Computed values

## Se2O5 (diselenium pentoxide) in #14, n-type conduction
r2SCAN + spin-orbit coupling results
largest ratio of power factor to scattering time at room temperature: 23 ×10¹⁰ W/(m K² s)
largest ratio of power factor to scattering time at 600 K: 48 ×10¹⁰ W/(m K² s)
largest ratio of power factor to scattering time at 900 K: 66 ×10¹⁰ W/(m K² s)

## calcium hafnium vanadium oxide (CaHfV2O8) in #119, evaluated at temperature T = 300 K
DFT-r2SCAN results
lattice thermal conductivity: 4.6 W m⁻¹ K⁻¹
isotopically pure lattice thermal conductivity: 4.6 W m⁻¹ K⁻¹
lattice thermal conductivity κL for 100 nm grains: 3.7 W m⁻¹ K⁻¹
lattice thermal diffusivity αL: 1.9 mm²/s
ρc_v: 2.44 MJ/(m³ K)
heat-capacity-weighted relative anharmonic linewidth (% of phonon frequency): 3.0